PBEsol gives diffusion of the pair of substitutional Sb and a vacancy on Si sites along the Σ3 (111)[1-10] symmetric tilt grain boundary in fluorite NiSi2 (remark: not checked against measurements) an energy of the defect at the boundary minus that of the same defect in bulk NiSi2 of -0.41 eV.